{"formula": "TlTaF6", "sg": "R-3", "xc": "LDA", "remark": "doubtful", "hole conductivity effective mass (directional harmonic mean) [m₀]": 1.105}
{"formula": "CaWO4", "sg": "I4_1/a", "xc": "PBEsol", "remark": "doubtful", "hole conductivity effective mass (directional harmonic mean) [m₀]": 2.083}
{"formula": "C26H10N4Se4", "sg": "P-1", "case": "on the lattice of C26H10N4S4", "xc": "r2SCAN+D3(BJ)", "remark": "doubtful", "hole conductivity effective mass (directional harmonic mean) [m₀]": 1.530}
{"formula": "CB4Cl6O", "sg": "R3m", "case": "at 0.5 GPa", "xc": "rev-vdW-DF2", "remark": "doubtful", "hole conductivity effective mass (directional harmonic mean) [m₀]": 5.435}
{"formula": "AsS", "sg": "C2/c", "xc": "r2SCAN", "hole conductivity effective mass (directional harmonic mean) [m₀]": 0.704}
{"formula": "Ca2TiSnO6", "sg": "Fm-3m", "case": "on the lattice of Pb2TiSnO6", "xc": "PBEsol", "remark": "doubtful", "hole conductivity effective mass (directional harmonic mean) [m₀]": 1.065}
{"formula": "MgSiS3", "sg": "C2/c", "xc": "r2SCAN", "hole conductivity effective mass (directional harmonic mean) [m₀]": 1.127}
{"formula": "YGaO3", "sg": "P4mm", "xc": "rev-vdW-DF2", "remark": "doubtful", "hole conductivity effective mass (directional harmonic mean) [m₀]": 1.032}
{"formula": "Pb7SnS8", "sg": "Fm-3m", "xc": "mBJ", "hole conductivity effective mass (directional harmonic mean) [m₀]": 0.134}
{"formula": "O1-NiO2", "sg": "P-3m1", "case": "-1.6% uniaxial strain along [1-100]", "xc": "rVV10", "remark": "doubtful: it relaxed to a cell whose proportions differ from the given one's by over 8%", "hole conductivity effective mass (directional harmonic mean) [m₀]": 3.055, "strain energy per atom [meV atom⁻¹]": 2.487, "uniaxial stress (+ tensile, − compressive) [GPa]": -4.967}
{"formula": "Cs2PbTe2", "sg": "Ibam", "xc": "PBEsol+D3(BJ)", "remark": "doubtful", "hole conductivity effective mass (directional harmonic mean) [m₀]": 0.903}
{"formula": "C12H8O4S4", "sg": "C222_1", "case": "+2.4% biaxial strain in the (001) plane", "xc": "r2SCAN+D3(BJ)-ATM", "remark": "doubtful", "hole conductivity effective mass (directional harmonic mean) [m₀]": 9.164}
{"formula": "BaZrHf2O7", "sg": "C2", "xc": "SCAN+rVV10", "hole conductivity effective mass (directional harmonic mean) [m₀]": 2.018}
{"formula": "CH4N2S", "sg": "Pmc2_1", "xc": "PBEsol+D3(BJ)", "remark": "doubtful", "hole conductivity effective mass (directional harmonic mean) [m₀]": 1.599}
{"formula": "BeSe", "sg": "P6_3/mmc", "case": "at 8 GPa", "xc": "HLE16", "hole conductivity effective mass (directional harmonic mean) [m₀]": 0.424}
{"formula": "RbAu2PSe4", "sg": "I222", "case": "+2.25% biaxial strain in the (001) plane, other dimensions held", "xc": "MVS", "hole conductivity effective mass (directional harmonic mean) [m₀]": 0.747}
{"formula": "HfZr2Se6", "sg": "P-31c", "xc": "GLLB-SC", "hole conductivity effective mass (directional harmonic mean) [m₀]": 0.304}
{"formula": "NaLiTa2S4", "sg": "P-3m1", "xc": "TM", "hole conductivity effective mass (directional harmonic mean) [m₀]": 0.611}
{"formula": "CaSnO3", "sg": "P4/mbm", "case": "on the lattice of CaZrO3", "xc": "LDA", "hole conductivity effective mass (directional harmonic mean) [m₀]": 0.990}
{"formula": "SrMoWS6", "sg": "C2/c", "xc": "PBEsol", "remark": "doubtful", "hole conductivity effective mass (directional harmonic mean) [m₀]": 1.089}
{"formula": "Ag3InP2O8", "sg": "C2/m", "xc": "LDA", "hole conductivity effective mass (directional harmonic mean) [m₀]": 2.490}
{"formula": "ScHfNO2", "sg": "I2_12_12_1", "case": "-1% biaxial strain in the (001) plane", "xc": "mBJ", "hole conductivity effective mass (directional harmonic mean) [m₀]": 1.070}
{"formula": "Cs2Rb2NiPdSe4", "sg": "Pmm2", "xc": "PBEsol", "remark": "doubtful", "hole conductivity effective mass (directional harmonic mean) [m₀]": 1.996}
{"formula": "CuAl2AsSe2", "sg": "I-4m2", "case": "on the lattice of CuAl2PSe2", "xc": "PBEsol", "hole conductivity effective mass (directional harmonic mean) [m₀]": 0.331}
{"formula": "Ag2ZnSiS2Se2", "sg": "C2", "xc": "PBEsol", "hole conductivity effective mass (directional harmonic mean) [m₀]": 0.985}
{"formula": "C4H5NO3", "sg": "P2_12_12_1", "case": "at 1 GPa", "xc": "MS1", "remark": "doubtful", "hole conductivity effective mass (directional harmonic mean) [m₀]": 6.591}
{"formula": "ScLaSe3", "sg": "P21/m", "xc": "MGGAC", "hole conductivity effective mass (directional harmonic mean) [m₀]": 0.462}
{"formula": "Mg4SnO5", "sg": "I4", "xc": "SOGGA", "hole conductivity effective mass (directional harmonic mean) [m₀]": 1.012}
{"formula": "HgMgSeTe", "sg": "Pmn2_1", "xc": "PBEsol", "hole conductivity effective mass (directional harmonic mean) [m₀]": 0.398}
{"formula": "BeCdSnGeP4", "sg": "I-4", "xc": "r2SCAN", "hole conductivity effective mass (directional harmonic mean) [m₀]": 0.224}
{"formula": "C31H19N3", "sg": "Cc", "case": "at 4.5 GPa", "xc": "rVV10", "hole conductivity effective mass (directional harmonic mean) [m₀]": 2.359}
{"formula": "InAlTe2", "sg": "I-42d", "xc": "mBJ+SOC", "hole conductivity effective mass (directional harmonic mean) [m₀]": 0.577}